First-principles data

* Ge3SeS5 [No. 5]: HSE06@PBE computed band-gap energy 3.1 eV
* bcc wolfram (111), thickness t = 6.4 Å: DFT (LDA) (remark: doubtful: it includes the strain energy of another functional's geometry) E_surf 4.1 J/m² [measured: W (bcc, Im-3m): mean surface energy 2.8 J/m²]
* W2S3Se [Pmc21], sheet, 1 layer: PBE+D3(BJ) (remark: doubtful) valence band maximum below the vacuum level 5.7 eV
* SnZrS2Se2, neutral S antisite on the Se site (SSe) in a sheet, 36-atom cell, chemical potentials of the pure elements: DFT-PBEsol (remark: doubtful: it includes the strain energy of another functional's geometry) formation energy -0.2 eV